DFT results

At the r2SCAN, for the best-conducting or the mean polarisation level, LiB4 (Immm) (remark: above a zero of ε1 at 5.60 eV that is too damped to count) shows an energy of the lowest plasmon for the best-conducting or the mean polarisation of 21.71 eV.

According to PBEsol, cubic Cr3 Ge1 Si1 V3 (Ia$\bar{3}$, No. 206) has a shear modulus of 141 GPa and a Young's modulus of 352 GPa.

According to G₀W₀@r2SCAN, trigonal Al1 Ca1 Cl7 Ge1 (P3, No. 143) (gap: G0W0) has a theoretical least direct gap by G0W0, before the exciton of 7.71 eV.

At the r2SCANh level, tetragonal In5 Ir1 O8 S1 Si2 Sn1 (I4, No. 79) shows an electronic permittivity of 6.01, a lowest optical vibration at Γ of -73 cm⁻¹ and a highest vibration at Γ, with the longitudinal shift of 928 cm⁻¹.

According to r2SCAN, the (110) facet of cubic Al1 Be4 Pt1 (F$\bar{4}$3m, No. 216) has a surface energy of 1.62 J/m².

At the r2SCAN level, cubic Ba3 La1 Mo2 O12 V2 (Pn$\bar{3}$m, No. 224) shows a net magnetic moment of 0.00 μB per atom.

At the r2SCAN+U level, triclinic O13 Si2 W3 (P$\bar{1}$, No. 2) shows a shear modulus of 44 GPa and a Young's modulus of 99 GPa.

At the r2SCAN level, Li3BC2 (Cm) shows a width of the clear window above the lowest plasmon of 0.54 eV, a width of the hyperbolic range of photon energy of 2.13 eV, a chroma C* of 2, a lightness L* of 86, a redness a* of -1 and a yellowness b* of 2.

According to r2SCAN, tetragonal Ba1 Sb1 Ti1 (P4/nmm, No. 129) has a volume of 34.8 Å³ per atom.

According to HSE06, Rb3Zn7TlSn6Sb10 (R3c) has a formation energy of -0.21 eV per atom.

At the r2SCAN+rVV10 level, Ga2O2NCl5 (P-1) shows a shear modulus of 4 GPa and a Young's modulus of 11 GPa.

At the r2SCAN level, tetragonal Ag2 In7 Zn1 (I4/mmm, No. 139) shows a density of 7.59 g/cm³, an energy above competing phases of 51 meV/atom, a cohesive energy of 2.40 eV/atom and a states at Fermi level of 0.39 per eV per atom.

At the r2SCAN level, the (11$\bar{2}$0) facet of rhombohedral Al1 O12 Re3 (R3c, No. 161) shows a surface energy of 0.32 J/m².

According to r2SCAN+rVV10, rhombohedral Cd7 Ge39 K2 Sr6 (R3, No. 146) has a theoretical band gap of 0.33 eV.

At the Boltzmann equation in r2SCAN level, monoclinic F1 O3 Pb1 Ta1 (P2$_1$/c, No. 14) (temperature: 300) shows a mean lattice thermal conductivity at 300 K by the Boltzmann equation in r2SCAN of 0.87 W/(m K), a lattice thermal conductivity in its worst direction at 300 K by the Boltzmann equation in r2SCAN of 0.78 W/(m K), a ratio of the best direction's lattice thermal conductivity to the worst's at 300 K by the Boltzmann equation in r2SCAN of 1.20, a mean width of the phonons, as a share of their frequency, in r2SCAN at 300 K of 4.9 % and a share of the lattice thermal conductivity that is tunnelling between modes in r2SCAN at 300 K of 53 %.

At the r2SCAN level, InAl3Te6 (Pm) shows a formation energy of -0.52 eV per atom.

According to PBEsol, monoclinic K1 Na8 O3 S9 V3 (Cc, No. 9) has a formation energy of -1.37 eV per atom.

According to r2SCAN, cubic Cd1 Se1 Te1 (P2$_1$3, No. 198) has a bulk modulus of 49 GPa.

At the r2SCAN level, tetragonal Cd1 F2 H4 Sr2 (I4/mmm, No. 139) shows a bulk modulus of 51 GPa.

At the r2SCAN+rVV10 level, trigonal N3 Sr1 Zr2 (P$\bar{3}$m1, No. 164) shows a bulk modulus of 193 GPa.

At the r2SCAN level, tetragonal As1 Cu1 Na2 S4 (I$\bar{4}$, No. 82) shows a formation energy of -0.69 eV per atom.

At the r2SCAN+rVV10 level, the (11$\bar{3}$) facet of monoclinic Cl24 Ge4 Pd1 Rb6 (C2/m, No. 12) shows a surface energy of 0.14 J/m².

According to the Bethe-Salpeter equation (on r2SCAN's bands, from G0W0's gap), monoclinic Ba1 F6 Te1 (P2$_1$/c, No. 14) has a theoretical photon energy of the first bright exciton (counted from G0W0's gap) of 6.66 eV.

At the r2SCAN level, the (001) facet of monoclinic Ba2 Hg1 Pt5 (P2/m, No. 10) shows a surface energy of 0.72 J/m².